TiFeAs (P4/nmm) by DFT (r2SCAN) → CIE 1976 lightness 79, CIELAB a* 2, CIE 1976 b* coordinate 5, CIELAB chroma 6
YMg2Pd (Cmcm) by DFT (r2SCAN) → CIE 1976 lightness 85, CIELAB a* 0.00, CIE 1976 b* coordinate 1, CIELAB chroma 1
MgTi2In3 (P4/mmm) by DFT (r2SCAN) → CIE 1976 lightness 79, CIELAB a* 0.00, CIE 1976 b* coordinate -2, CIELAB chroma 2
orthorhombic ordered YIn0.5Al0.5 (Amm2) by DFT (r2SCAN) → CIE 1976 lightness 72, CIELAB a* 2, CIE 1976 b* coordinate 9, CIELAB chroma 9
monoclinic PtSnTe4 (P2/m) by r²SCAN+rVV10 → CIE 1976 lightness 82, CIELAB a* -2, CIE 1976 b* coordinate 5, CIELAB chroma 6
tetragonal AlAu5Sc4 (P4/mmm) by DFT (r2SCAN) → CIE 1976 lightness 76, CIELAB a* 4, CIE 1976 b* coordinate 14, CIELAB chroma 14
cubic Cr3LaO12Ti4 (Im-3) by r²SCAN+U → CIE 1976 lightness 51, CIELAB a* -1, CIE 1976 b* coordinate 9, CIELAB chroma 9
Rh5PtGa6 (Immm) by DFT (r2SCAN) → CIE 1976 lightness 73, CIELAB a* 3, CIE 1976 b* coordinate 0.00, CIELAB chroma 3
AuSn6Se3S2 (C2/m) by r²SCAN+rVV10 → CIE 1976 lightness 80, CIELAB a* 1, CIE 1976 b* coordinate -1, CIELAB chroma 1
rhombohedral Ni3PtSe8 (R-3m) by r²SCAN+rVV10 → CIE 1976 lightness 76, CIELAB a* 2, CIE 1976 b* coordinate 1, CIELAB chroma 2
tetragonal Ga2MgPd9 (P4/mmm) by DFT (r2SCAN) → CIE 1976 lightness 84, CIELAB a* -3, CIE 1976 b* coordinate 1, CIELAB chroma 3
tetragonal AlAu2BaGe (P4/nmm) by DFT (r2SCAN) → CIE 1976 lightness 78, CIELAB a* -2, CIE 1976 b* coordinate 4, CIELAB chroma 5
La3Ni4Ga4 (I-43m) by DFT (r2SCAN) → CIE 1976 lightness 79, CIELAB a* -1, CIE 1976 b* coordinate 5, CIELAB chroma 5
Sc2MgAl9 (P4/mmm) by DFT (r2SCAN) → CIE 1976 lightness 87, CIELAB a* -2, CIE 1976 b* coordinate 1, CIELAB chroma 2
orthorhombic Ga2Hf3Nb (Cmmm) by DFT (r2SCAN) → CIE 1976 lightness 77, CIELAB a* 1, CIE 1976 b* coordinate -1, CIELAB chroma 2
rhombohedral Al3AuTi2 (R-3m) by DFT (r2SCAN) → CIE 1976 lightness 77, CIELAB a* 0.00, CIE 1976 b* coordinate 9, CIELAB chroma 9